DFT results

ε-Bi2O3 [Pccn], +3% biaxial strain in the (100) plane
functional: r2SCAN
remark: without LO-TO splitting
highest zone-center phonon frequency: 605 cm-1